HSE06 gives a neutral interstitial Li atom in VBaKF6 (space group P3m1) (supercell size: 27 atoms) a calculated largest spacing between adjacent energy levels near the Fermi level of 3.287 eV, a calculated HOMO-LUMO gap of 0.104 eV, a total spin magnetic moment of the cell of 7 μB and a highest spin moment of any atom of 2.038 μB.
r2SCAN predicts that Al2NiSr (space group R-3m) has an average volume per atom of 21.9 A^3/atom.
PBEsol gives a (110) film of Nb4Mo (about 10 Å thick ({310} on the underlying cubic axes), with Ta for the outermost Nb) a vacuum work function of 3.91 eV.
r2SCAN gives a neutral Mo-on-Pt antisite in Mo6PtNi (space group P4/mmm) (32-atom cell) a mean radial shift ⟨Δr⟩ of the defect's first neighbours (negative if inward) of 0.018 Å and a largest host-atom relaxation distance of 0.044 Å.